Calculated properties

compound, symmetry, system, method, result
Cd adatom on a free-standing 1T-HfSe2 monolayer containing a single top-layer Se vacancy, -, "as adsorbed, incident from above", r2SCAN+rVV10, Bader partial charge of cadmium 0.09 e; site-projected moment of Cd (Hirshfeld scheme) 0.00 μ_B; total spin magnetic moment 0.0 μ_B; shortest Cd-Hf distance 3.13 Å
Cd adatom on a free-standing 1T-HfS2 monolayer containing a single top-layer S vacancy, -, "initial adsorption site, atom arriving from below", r2SCAN+rVV10, Bader partial charge of cadmium 0.06 e; site-projected moment of Cd (Hirshfeld scheme) 0.00 μ_B; total spin magnetic moment 0.0 μ_B; shortest Cd-S distance 3.61 Å
zinc-blende CdTe, F-43m, "missing tellurium atom, charge state +2", r²SCAN, "Cd Bader charge (mean of 4 atoms, 3.6 Å from defect centre) 0.57 e; Te Bader charge (mean of 12 atoms, 4.7 Å from defect centre) -0.58 e"
"one Cd atom on free-standing monolayer 1H-MoTe2 with two Te vacancies, one in each face and as close as they can be", -, where it lands, r2SCAN+rVV10, Bader partial charge of cadmium 0.19 e; site-projected moment of Cd (Hirshfeld scheme) 0.55 μ_B; total spin magnetic moment 2 μ_B; shortest Cd-Mo distance 2.98 Å
wurtzite GaN, P63mc, "Cd on Ga's site next to F on N's site, charge +1, atom: Cd with 3 N at 2.13 to 2.14 Å and 1 F at 2.39 Å, part of the defect", r²SCAN, Cd Bader charge q (ground state) 1.00 e
AlTiN2, I41/amd, "one extra Cd atom, ordered alloy, Ti-site substitution by the kick-out mechanism", r²SCAN, partial charge on cadmium from Bader analysis 0.90 e; local magnetic moment on Cd 0 μ_B; relaxation volume 28.8 Å^3; minimum Cd-N distance 2.07 Å; minimum Cd-Al distance 2.25 Å; minimum Cd-Ti distance 2.65 Å
Ni3Si, Pm-3m, substitutional cadmium on the nickel site, r²SCAN, partial charge on cadmium from Bader analysis 0.16 e; local magnetic moment on Cd 0 μ_B; relaxation volume 9.8 Å^3; minimum Cd-Ni distance 2.51 Å; minimum Cd-Si distance 2.64 Å
CoSi2, Fm-3m, Cd_i migration, r²SCAN, "cadmium Bader net charge in the minimum-energy state -0.27 e; m_Cd, lowest-energy state 0 μ_B; defect relaxation volume in the ground state 19.4 Å^3; minimum Cd-Si distance in the ground state 2.55 Å; minimum Cd-Co distance in the ground state 2.58 Å"